Calculated properties

With r2SCAN, we obtain for AuV2TaN in P4/mmm a mean combined spin moment of each V atom and the polarization it induces of 1.89 μB.
Calculations on cubic francium sodium europium iodide Fr$_2$NaEuI$_6$ in No. 225 with r2SCAN+U yield a mean combined spin moment of each Eu atom and the polarization it induces of 6.04 μB.
With r2SCAN+U, we obtain for tetragonal copper magnesium zinc oxide CuMg$_6$ZnO$_8$ in No. 123 a mean combined spin moment of each Cu atom and the polarization it induces of 1 μB.
With r2SCAN, we obtain for tetragonal rubidium chromium iodide Rb$_2$CrI$_4$ in No. 139 a mean combined spin moment of each Cr atom and the polarization it induces of 4 μB.
Calculations on monoclinic NiCoP$_2$S$_6$ in No. 5 with r2SCAN yield a mean combined spin moment of each Ni atom and the polarization it induces of 1.9 μB and a mean combined spin moment of each Co atom and the polarization it induces of 2.9 μB.
With r2SCAN+U+rVV10, we obtain for monoclinic aluminum vanadium chloride Al$_2$VCl$_8$ in No. 15 a mean combined spin moment of each V atom and the polarization it induces of 3 μB.
With r2SCAN, we obtain for cubic Mg-Nb-Fe-Ir compound MgNbFeIr in No. 216 a mean combined spin moment of each Fe atom and the polarization it induces of 1.93 μB.
Calculations on tetragonal GdBiCu$_2$O$_2$S$_2$ in No. 99 with r2SCAN yield a mean combined spin moment of each Gd atom and the polarization it induces of 7 μB.
Calculations on orthorhombic magnesium manganese oxide Mg$_3$MnO$_4$ in No. 65 with r2SCAN yield a mean combined spin moment of each Mn atom and the polarization it induces of 4.96 μB.
Calculations on rhombohedral strontium cobalt silicide SrCoSi$_2$ in No. 166 with r2SCAN yield a mean combined spin moment of each Co atom and the polarization it induces of 0.87 μB.
Calculations on monoclinic strontium chromium tin oxide Sr$_2$CrSnO$_6$ in No. 12 with r2SCAN+U yield a mean combined spin moment of each Cr atom and the polarization it induces of 2 μB.
Calculations on K2IrBr6 in Fm-3m with r2SCAN yield a mean combined spin moment of each Ir atom and the polarization it induces of 1 μB.
With r2SCAN+U, we obtain for orthorhombic CaMnO(BO$_3$) in No. 62 a mean combined spin moment of each Mn atom and the polarization it induces of 4 μB.
With r2SCAN, we obtain for rhombohedral barium aluminum ruthenium oxide Ba$_2$AlRuO$_6$ in No. 166 a mean combined spin moment of each Ru atom and the polarization it induces of 2.82 μB.
With r2SCAN, we obtain for Y2Sc2BiP in I4mm a mean combined spin moment of each Sc atom and the polarization it induces of 0.64 μB.
Calculations on monoclinic SrFe(AsO$_4$)$_2$ in No. 12 with r2SCAN+U yield a mean combined spin moment of each Fe atom and the polarization it induces of 4 μB.